{"compound": "amorphous Ga-Zn-O with Ga:Zn = 1:5", "system": "mean spectrum of 8 random O atoms, defect-free, melt-quenched sample 5, broadened by 1 eV, energy scale aligned to the experimental peak of ZnO", "method": "r2SCAN with half a core hole", "remark": "such values missed their lab check; a learned potential made the glass", "onset of the O K-edge absorption (where the cross-section reaches 0.25 Mb) [eV]": 532.21, "centroid of the O K-edge absorption (over 528 to 548 eV) [eV]": 538.99, "peak energy of the O K-edge absorption (1st of 2 peaks) [eV]": 535.3, "peak energy of the O K-edge absorption (2nd of 2 peaks) [eV]": 537.6}
{"compound": "aqueous conversion of [VCl2(OH)2(H2O)2]⁻ (octahedral, triplet) to [VCl2(OH)2(H2O)]⁻ (trigonal bipyramidal, triplet)", "system": "balanced with H2O(l)", "method": "ωB97M-V/SMD//B3LYP-D4 with 12 explicit outer waters and a learned potential's vibrations", "remark": "not checked against measurements; unsure by about 10 kJ/mol", "standard Gibbs energy change at 25 °C [kJ/mol]": 13.0}
{"compound": "adsorbate-free GaN(10-10)", "system": "reaction NH3(g) → NH2* + H* (dissociative adsorption; NH2 goes to the Ga atom and H to the N atom) at two top atoms that face each other across a trough (bare Ga and bare N), surface cell area 1.32 nm²", "method": "ωB97M-V//r2SCAN+rVV10", "remark": "not checked against measurements", "adsorption energy before reaction (negative if bound) [eV]": -1.62, "reaction energy (from the separated reactants to the product) [eV]": -1.71}
{"compound": "gas-phase formation of Sn(CH3O)2(CH3)2 and CH4 from Sn(CH3O)(CH3)3 and CH3OH by protonolysis", "method": "ωB97X-D3(BJ)", "Sn-O distance (new bond in the first product) [Å]": 1.97, "Sn-O Mayer bond order (new bond in the first product)": 0.85, "Hirshfeld charge on the Sn in the first product [e]": 0.66, "H-C distance (new bond in the second product) [Å]": 1.10, "H-C Mayer bond order (new bond in the second product)": 1.00}
{"compound": "clean Cu(111)", "system": "band of the antisymmetric Mo-Cl stretch of Cl bonded to Cu and Mo (one mode per cell) at the reacting site after the step MoO2Cl2 → MoOCl2* + O*, 0.9 nm² supercell", "method": "rev-vdW-DF2", "remark": "not checked against measurements; the product may have lower forms", "infrared intensity (per cell, field normal to the surface) [km/mol]": 0.0}
{"compound": "3C-SiC", "space_group": "F-43m", "system": "Zn on Si's site, net spin 1 μB at charge -1 and 0 μB at charge -2", "method": "DD-r2SCAN", "remark": "such values missed their lab check", "emission width at 0 K (electron capture at charge -1) [eV]": 0.40, "emission width at 0 K (hole capture at charge -2) [eV]": 0.34}
{"compound": "hydroxylated bixbyite In2O3(111), OH_br density = 3.4 nm⁻² (br = bridging)", "system": "reaction O-ZnMe* + H2O → O-Zn(OH)* + CH4 (co-reactant's ligand exchange; following O-H* + ZnMe2 → O-ZnMe* + CH4; the grafted Zn is bonded to one O and one OH of the surface), surface cell area 1.78 nm²", "method": "ωB97M-V//r2SCAN+rVV10", "remark": "not checked against measurements", "adsorption energy before reaction (negative if bound) [eV]": -1.04, "reaction energy (from the separated reactants to the separated products) [eV]": -0.40, "reaction energy (from the separated reactants to the separated products, at the best site found) [eV]": -0.62, "reaction energy (from the separated reactants to the adsorbed products, before desorption) [eV]": -0.71, "desorption energy of the gaseous product [eV]": 0.30}
{"compound": "wurtzite AlN(0001) capacitor with short-circuited Pt(111) electrodes", "system": "8 cation planes thick, fcc Pt strained to fit the film, abrupt single-domain model, with 1 N removed and 1 O added for each outermost cation at its top interface", "method": "LDA on r2SCAN+rVV10 geometries", "remark": "not checked against measurements; an electrode reconstructed", "difference between the polarities in the two interfaces' mean electron barrier (polarized up minus down) [eV]": -0.95, "energy difference between the polarities (polarized up minus down) [J/m²]": 0.94}
{"compound": "hydroxylated m-ZrO2(001) surface at a bridging OH coverage of 7.5 nm⁻²", "system": "band of the umbrella of CH3 bonded to Si (3 modes per cell) at the reacting site after the step O-H* + SiMe3(NMe2) → O-SiMe3* + HNMe2, 1.1 nm² supercell", "method": "PBEsol", "remark": "such values missed their lab check in r2SCAN+rVV10; the product may have lower forms", "harmonic wavenumber (intensity-weighted mean) [cm-1]": 1198}
{"compound": "Ta(CH3O)2(NH2)* → Ta(CH3O)(NH2)* + CH3O* on TaN(10-11) (ε phase, N-term.)", "method": "harmonic transition-state theory on r2SCAN+rVV10//rev-vdW-DF2", "remark": "the same calculation in rev-vdW-DF2 missed its lab check on barriers", "log10 of the forward rate constant in s⁻¹ (200 °C)": 8.0, "log10 of the forward rate constant in s⁻¹ (300 °C)": 9.0, "log10 of the forward rate constant in s⁻¹ (400 °C)": 9.7, "log10 of the backward rate constant in s⁻¹ (300 °C, per site at unit coverages)": 5.0}
{"compound": "Mo in place of one Co atom 1.9 Å below the Co/Si-terminated CoSi2(110) surface", "system": "Mo relaxes off the site", "method": "BEEF-vdW on rescaled rev-vdW-DF2 geometries", "remark": "the same calculation in rev-vdW-DF2 missed its lab check on pure metals; metastable, as the impurity lies lower away from the site", "substitution energy (Mo taken from solid Mo, Co returned to ferromagnetic solid Co) [eV]": 1.65}
{"compound": "In-Ga-Zn oxide (amorphous, 1:4:1 metal atomic ratio)", "system": "In atom (bonded to 6 O; 3.53 Å from the defect) at an O vacancy (charge +2; the missing O was bonded to 3 In and 1 Ga; nearest metals In at 2.4 Å, In at 2.5 Å, In at 2.5 Å, Ga at 2.5 Å and Ga at 3.2 Å)", "method": "HSE06 on r2SCAN geometries", "remark": "such values missed their lab check, which had only other elements; a learned potential made the glass; includes a lasting rearrangement of the glass; the sign means little, as η is near 1", "quadrupole coupling C_Q of ¹¹⁵In [MHz]": 216}
{"compound": "quartz-type GeO2", "system": "O monovacancy complexed with H in an interstitial position, charge -1, atom: O with 2 Ge at 1.73 to 1.83 Å, 2.8 Å from the defect", "method": "HSE06 ΔSCF on r2SCAN geometries", "remark": "such values missed their lab check", "core-level O 1s binding-energy shift (relative to the perfect crystal) [eV]": -1.40}
{"compound": "substitutional W on the Hf site near the interface of amorphous HfO2 on monolayer WSe2", "system": "site in the amorphous HfO2 film, 1.8 Å off interface 1, CN = 5 (O)", "method": "HSE06+D3(BJ)", "remark": "one site in one model; one charge is only metastable; includes a wider rearrangement of the stack; not converged with the cell's size; this method missed its lab check", "transition level above valence band of amorphous HfO2 (0/-2) [eV]": 4.15, "transition level below conduction band of amorphous HfO2 (0/-2) [eV]": 1.40, "transition level above valence band of monolayer WSe2 (-1/-2) [eV]": 1.76, "transition level below conduction band of monolayer WSe2 (-1/-2) [eV]": -0.01, "transition level above valence band of amorphous HfO2 (-1/-2) [eV]": 4.11, "transition level below conduction band of amorphous HfO2 (-1/-2) [eV]": 1.44}
{"compound": "amorphous In-Ga-Zn oxide (In:Ga:Zn = 2:1:1)", "system": "metal with a share of the trapped electrons at an O vacancy holding one H (charge -1; with two electrons trapped on metals)", "method": "LAK on r2SCAN geometries", "remark": "such values missed their lab check; a learned potential made the glass; most sites may ionize in a larger cell; some sites aren't minima in HSE06; some sites include a lasting rearrangement of the glass; most sites are probably less stable than at charge +1", "size of the quadrupole coupling C_Q of ⁶⁷Zn (mean over 5 sites where that is Zn) [MHz]": 27.3, "size of the quadrupole coupling C_Q of ⁶⁷Zn (lowest of 5 sites where that is Zn) [MHz]": 17.4, "size of the quadrupole coupling C_Q of ⁶⁷Zn (highest of 5 sites where that is Zn) [MHz]": 43.4, "scatter (1σ) of the size of the quadrupole coupling C_Q of ⁶⁷Zn (over 5 sites where that is Zn) [MHz]": 9.8, "size of the quadrupole coupling C_Q of ⁷¹Ga (mean over 21 sites where that is Ga) [MHz]": 22.1, "size of the quadrupole coupling C_Q of ⁷¹Ga (lowest of 21 sites where that is Ga) [MHz]": 8.9}
{"compound": "SiHCl3* → SiCl3* + H* on I-precovered, Si-terminated NbSi2(10-12) (5.2 I/nm²)", "system": "1.53 nm² surface supercell", "method": "harmonic transition-state theory on RPBE//rev-vdW-DF2", "remark": "the surface itself rearranges; may be too fast, as any rise to the separated fragments isn't counted; the reactant is unbound in this method, so this means little", "log10 of the forward rate constant in s⁻¹ (200 °C)": -1.5, "log10 of the forward rate constant in s⁻¹ (300 °C)": 0.8, "log10 of the forward rate constant in s⁻¹ (400 °C)": 2.5}